Calculated properties

compound  case  functional  remark  result
SiH3 adsorbed on a (110) molybdenum surface already carrying 2.3 acetylacetonate groups per square nanometer  1.75 nm² cell, acac: acetylacetonate  rev-vdW-DF2  the layer has a lower arrangement that the search missed  minimum bond length from adsorbed-species silicon to surface molybdenum 2.49 Å; minimum bond length from adsorbed-species hydrogen to surface molybdenum 1.85 Å; d_max(Si-H) within the adsorbate 1.73 Å
surface-bound SiHBr2 on silicon-terminated Mo5Si3(110)  -  rev-vdW-DF2  -  minimum bond length from adsorbed-species silicon to surface molybdenum 2.43 Å; minimum bond length from adsorbed-species hydrogen to surface molybdenum 1.82 Å; length of the Br–Si bond in the adsorbed state 2.27 Å; length of the Si–H bond in the adsorbed state 1.64 Å